First-principles data

Task: estimate the MACE-MPA-0 (machine-learned potential) result for Co4Al3Fe [P4/mmm] (+1% biaxial strain in the (100) plane).
Answer: strain energy 2.112 meV per atom and mean in-plane stress σ_∥ (positive = tensile) 2.889 GPa

Task: estimate the DFT (PBE) result for a sheet of Bi₃Sb₃Se₂STe₆ (uniaxial strain of +1.5% in the sheet plane, transverse to the shortest primitive vector).
Answer: strain energy 0.983 meV per atom and 2D uniaxial stress σ (positive in tension) 0.723 N/m

Q: What does r2SCAN meta-GGA give for NbW₃Mo₂ [Amm2, no. 38] (uniaxially strained by +2.25% along [010], zero transverse strain)?
A: The strain energy is 10.83 meV per atom and the uniaxial stress σ (positive in tension) is 9.550 GPa.

Task: estimate the PET-OMat-S (machine-learned potential) result for Fe₃PtNi₈ [Pmmm, no. 47] ((100) biaxial strain, ε = -3%).
Answer: strain energy 17.20 meV per atom and mean in-plane stress σ_∥ (positive = tensile) -8.200 GPa

Q: What does DFT (PBE) give for a sheet of HfSTe (+0.5% biaxial strain in its plane)?
A: The strain energy is 0.430 meV per atom and the avg. in-plane σ_2D (tension > 0) is 0.358 N/m.

Task: estimate the DFT (PBEsol) result for Cd₃ZnSSe₃ [Cm, no. 8] (+3% biaxial strain in (001), no Poisson relaxation) (remark: doubtful).
Answer: strain energy 15.36 meV per atom

Task: estimate the PET-OMAD-S+D3(BJ) (machine-learned potential) result for Mg3ZnO4 [C2/m] (+6.75% shear strain between [100] and [010]).
Answer: strain energy 13.46 meV per atom and τ 6.950 GPa

Task: estimate the PET-OMat-S (machine-learned potential) result for RuNiAl₂ [P4/mmm, no. 123] (+2.4% [001] uniaxial strain).
Answer: strain energy 4.915 meV per atom and uniaxial stress σ (positive in tension) 4.883 GPa

Q: What does DFT (PBE) give for ScCuOTe [Pmm2, no. 25] ((001) biaxial strain, ε = +1%)?
A: The strain energy is 2.224 meV per atom and the mean in-plane stress σ_∥ (positive = tensile) is 1.829 GPa.

Task: estimate the PW91 result for rhombohedral Bi [R-3m] (-3% uniaxial strain along [1-100]).
Answer: strain energy 5.305 meV per atom and uniaxial stress σ (positive in tension) -1.446 GPa

Q: What does PET-OMAD-S (machine-learned potential) give for Cd₄SSeTe₂ [Pm, no. 6] ((001) biaxial strain, ε = +1.2%)?
A: The strain energy is 1.763 meV per atom and the mean in-plane stress σ_∥ (positive = tensile) is 0.777 GPa.

Task: estimate the PET-OMat-S (machine-learned potential) result for InGaAl4N6 [P3m1] (+0.75% biaxial strain in the (0001) plane).
Answer: strain energy 1.565 meV per atom and mean in-plane stress σ_∥ (positive = tensile) 2.820 GPa

Task: estimate the DFT (PBE) result for marcasite FeS₂ (+0.8% [001] uniaxial strain).
Answer: strain energy 0.715 meV per atom and uniaxial stress σ (positive in tension) 2.117 GPa

Task: estimate the PET-OMat-S (machine-learned potential) result for spinel CdIn₂Se₄ [Fd3̄m, no. 227] (+0.8% [111] uniaxial strain).
Answer: strain energy 0.352 meV per atom and uniaxial stress σ (positive in tension) 0.539 GPa

Task: estimate the DFT (PBE) result for ordered Hf₀.₇₅Zr₀.₂₅O₂ [P4̄m2, no. 115] (+3% biaxial strain in (110), no Poisson relaxation).
Answer: strain energy 22.84 meV per atom and mean in-plane stress σ_∥ (positive = tensile) 10.34 GPa

Task: estimate the EAM (force field) result for Fe₂Mo [P6₃/mmc, no. 194] ((101̄0) biaxial strain, ε = +2%).
Answer: strain energy 11.38 meV per atom and mean in-plane stress σ_∥ (positive = tensile) 6.864 GPa

Task: estimate the MACE-MPA-0 (machine-learned potential) result for LiCu4BiO4 [C2] (-1.5% biaxial strain in the (001) plane, other dimensions held).
Answer: strain energy 2.133 meV per atom and mean in-plane stress σ_∥ (positive = tensile) -1.669 GPa

Task: estimate the rVV10 result for TiOCl [Pmmn, no. 59] (+3% biaxial strain in (001), no Poisson relaxation) (remark: doubtful).
Answer: strain energy 15.54 meV per atom

Q: What does MACE-MPA-0 (machine-learned potential) give for zincblende Si₀.₅Ge₀.₅ ((001) biaxial strain, ε = +0.5%)?
A: The strain energy is 0.396 meV per atom and the mean in-plane stress σ_∥ (positive = tensile) is 0.586 GPa.

Task: estimate the Stillinger-Weber (force field) result for zinc-blende ZnS [F-43m] (+0.75% biaxial strain in the (110) plane).
Answer: strain energy 0.661 meV per atom and mean in-plane stress σ_∥ (positive = tensile) 0.671 GPa

Task: estimate the DFT (PBEsol) result for InGa₂As₃ [I4̄m2, no. 119] (+2.4% biaxial strain in (001), no Poisson relaxation).
Answer: strain energy 11.87 meV per atom and mean in-plane stress σ_∥ (positive = tensile) 3.107 GPa

Task: estimate the DFT-LDA result for BiSbSeTe₂ [R3m, no. 160] (+2.4% [0001] uniaxial strain).
Answer: strain energy 1.737 meV per atom and uniaxial stress σ (positive in tension) 0.718 GPa

Task: estimate the DFT (PBEsol) result for ordered Sc₀.₆Al₀.₄N [C2/m, no. 12] (-0.75% [100] uniaxial strain).
Answer: strain energy 0.822 meV per atom and uniaxial stress σ (positive in tension) -3.286 GPa

Task: estimate the PET-OMat-S (machine-learned potential) result for ordered Ge₂.₅Sn₀.₅N₄ [Pm, no. 6] ((100) biaxial strain, ε = +1%).
Answer: strain energy 2.366 meV per atom and mean in-plane stress σ_∥ (positive = tensile) 2.789 GPa